When Pb substituting for Ag in AgHg2TlS4 (I-42m) (1 in 4) is calculated with r²SCAN+rVV10+SOC, the computed gap between filled and empty levels is 0.000 eV.

We ran EAM (force field) on TiAu₉(010) (#12) (8.0 Å film) and found that its surface energy is 1.04 J/m².